{"formula": "D03 Ta3W", "case": "Ti at infinite dilution", "xc": "r2SCAN", "enthalpy of dissolution per Ti atom [eV]": 0.05, "solution enthalpy ΔH_sol of Ti at the solid solubility limit [eV]": 0.05, "Ti solute misfit volume ΔV [Å³]": -1.2}
{"formula": "VB3", "sg": "C2/m, no. 12", "case": "Ti at infinite dilution", "xc": "r2SCAN", "enthalpy of dissolution per Ti atom [eV]": -2.27, "solution enthalpy ΔH_sol of Ti at the solid solubility limit [eV]": 1.08, "Ti solute misfit volume ΔV [Å³]": 2.7}
{"formula": "TaV2C2", "sg": "R-3m, no. 166", "case": "Ti at infinite dilution", "xc": "r2SCAN", "enthalpy of dissolution per Ti atom [eV]": -1.43, "solution enthalpy ΔH_sol of Ti at the solid solubility limit [eV]": -0.32, "Ti solute misfit volume ΔV [Å³]": -2.4}
{"formula": "Ta5NbC6", "sg": "C2/m, no. 12", "case": "Ti at infinite dilution", "xc": "r2SCAN", "enthalpy of dissolution per Ti atom [eV]": -2.43, "solution enthalpy ΔH_sol of Ti at the solid solubility limit [eV]": -0.03, "Ti solute misfit volume ΔV [Å³]": -2.0}
{"formula": "η-Hf3N2", "sg": "R-3m, no. 166", "case": "Ti at infinite dilution", "xc": "r2SCAN", "enthalpy of dissolution per Ti atom [eV]": -0.25, "solution enthalpy ΔH_sol of Ti at the solid solubility limit [eV]": 0.29, "Ti solute misfit volume ΔV [Å³]": -4.0}
{"formula": "FeCo4Ga", "sg": "C2/m", "case": "dilute Ti solute", "xc": "r2SCAN", "enthalpy of dissolution per Ti atom [eV]": -0.98, "solution enthalpy ΔH_sol of Ti at the solid solubility limit [eV]": 0.54, "Ti solute misfit volume ΔV [Å³]": 2.3}
{"formula": "MnP-type palladium monogermanide", "case": "Ti at infinite dilution", "xc": "r2SCAN", "enthalpy of dissolution per Ti atom [eV]": -0.52, "solution enthalpy ΔH_sol of Ti at the solid solubility limit [eV]": 0.84, "Ti solute misfit volume ΔV [Å³]": 1.8}
{"formula": "MgZr6Sn", "sg": "P-6m2, no. 187", "case": "Ti at infinite dilution", "xc": "r2SCAN", "enthalpy of dissolution per Ti atom [eV]": 0.12, "solution enthalpy ΔH_sol of Ti at the solid solubility limit [eV]": 0.12, "Ti solute misfit volume ΔV [Å³]": -1.5}